Relaxed structures from a DFT study of a free-standing 0.48 nm diameter [001] nanowire of TiSi (Pnma); 6 atoms per repeat

They can include metastable forms, forms that only their symmetry keeps from distorting, and reference structures, such as a clean host or a free molecule. Many lattices were held, and may come from another functional.

A wire (3 Si and 3 Ti atoms, spin-polarized), relaxed in r2SCAN:
6
Lattice="4.9922 0 0 0 15.4 0 0 -7.7 13.3368" pbc="T F F"
Si 3.1 4.543 5.696
Ti 0.604 4.555 5.668
Si 1.978 2.393 6.048
Ti 4.514 2.554 6.82
Si 4.225 4.918 7.838
Ti 1.688 4.137 7.941
